bare, unpassivated NiSi(010) (space group No. 62, Pnma setting, b shortest), surface Ni atom (bonded to 6 Si, and to Ru of the adsorbate; 1.2 Å below the adsorbate-free surface's top heavy atom) beside intact adsorbed RuO4, adsorbed at a surface density of 0.89 × 10¹⁴ per cm² | r2SCAN ΔSCF on r2SCAN+rVV10 geometries (remark: its lab check passed, but had no case like this; the thin slab distorts; the surface is metastable, as it has a lower form; partly dissociated, with a bond stretched by over 18%; at best metastable, as a reacted form is lower) | Ni 2p3/2 binding energy shift relative to the substrate peak -0.53 eV | initial-state Ni 2p3/2 chemical shift referenced to the substrate signal -0.39 eV | final-state component of the Ni 2p3/2 CLS (referenced to the substrate line) -0.14 eV